DFT-r2SCAN gives YNi$_4$GaAl$_2$(10$\bar{1}$0) [R$\bar{3}$m] (5.8 Å film) a density of states within about 0.2 eV of the Fermi energy of 0.585 states/eV per atom.
DFT-PBEsol gives the neutral V$_\text{B}$ defect (site 3 of 3) in congolite (Fe$_3$B$_7$O$_{13}$Cl) (48-atom cell) a net spin magnetization integrated over the cell of 27 μ_B and a maximum site-projected spin moment of 3.538 μ_B.